| Compound | Space group | Case | Functional | Result |
|---|---|---|---|---|
| CuSbSe | No. 62 | - | PET-OMAD-S (machine-learned potential) | lowest Γ-point phonon frequency excluding acoustic modes (imaginary reported as negative) 25.51 cm^-1 |
| Sn4GeSi3 | No. 160 | - | PET-OMat-S (machine-learned potential) | lowest Γ-point phonon frequency excluding acoustic modes (imaginary reported as negative) 21.26 cm^-1 |
| Mg2PtSn | No. 194 | - | SevenNet-0 (machine-learned potential) | lowest Γ-point phonon frequency excluding acoustic modes (imaginary reported as negative) 52.55 cm^-1 |
| Mg2Zn2SeTe3 | No. 8 | - | DFT (PBEsol) | lowest Γ-point phonon frequency excluding acoustic modes (imaginary reported as negative) 37.94 cm^-1 |
| SrAlF6 | No. 225 | (001) in-plane biaxial strain of +1.2% | DFT (PBEsol) | lowest Γ-point phonon frequency excluding acoustic modes (imaginary reported as negative) 46.17 cm^-1 |
| LiLu2RuO6 | No. 14 | under uniaxial strain of -0.8% in the [010] direction | PET-OMat-S (machine-learned potential) | lowest Γ-point phonon frequency excluding acoustic modes (imaginary reported as negative) 58.43 cm^-1 |
| NiMn | No. 166 | - | r2SCAN meta-GGA | lowest Γ-point phonon frequency excluding acoustic modes (imaginary reported as negative) 86.31 cm^-1 |
| Hf2S3Se | Pm | - | PET-MAD-S 1.6+D3(BJ) (machine-learned potential) | lowest Γ-point phonon frequency excluding acoustic modes (imaginary reported as negative) 61.07 cm^-1 |
| Ca2ZnNi2 | No. 71 | (100) in-plane biaxial strain of +1.6% | HSEsol | lowest Γ-point phonon frequency excluding acoustic modes (imaginary reported as negative) 99.42 cm^-1 |
| Ag3As11 | No. 8 | - | DFT (PBEsol) | lowest Γ-point phonon frequency excluding acoustic modes (imaginary reported as negative) 38.76 cm^-1 |
| Ba2PbSnSe3S | No. 6 | constrained to the Ba2CaSnSe3S lattice | PET-MAD-S 1.6 (machine-learned potential) | lowest Γ-point phonon frequency excluding acoustic modes (imaginary reported as negative) 20.62 cm^-1 |
| BeCdHg3S5 | No. 160 | - | DFT (PBEsol) | lowest Γ-point phonon frequency excluding acoustic modes (imaginary reported as negative) 19.39 cm^-1 |
| NbO (niobium monoxide) | No. 221 | uniaxially strained by +1% along [111], zero transverse strain | PET-OMat-S (machine-learned potential) | lowest Γ-point phonon frequency excluding acoustic modes (imaginary reported as negative) 126.4 cm^-1 |
| SrLiBi | No. 109 | - | r2SCAN meta-GGA | lowest Γ-point phonon frequency excluding acoustic modes (imaginary reported as negative) 49.44 cm^-1 |
| Ta5NbC2N4 | Amm2 | - | DFT (PBEsol) | lowest Γ-point phonon frequency excluding acoustic modes (imaginary reported as negative) 137.0 cm^-1; λ_ep 0.343; electron mean free path (EMFP) at 300 K 8.533 nm |
| SrRu2BGe2 | P4/mmm | - | DFT (PBEsol) | lowest Γ-point phonon frequency excluding acoustic modes (imaginary reported as negative) 92.85 cm^-1; ρ_ab (phonon-limited, 300 K) 42.59 μΩ-cm; c-axis electron-phonon resistivity at 300 K 32.56 μΩ-cm; λ_ep 0.500; electron mean free path (EMFP) at 300 K 5.441 nm |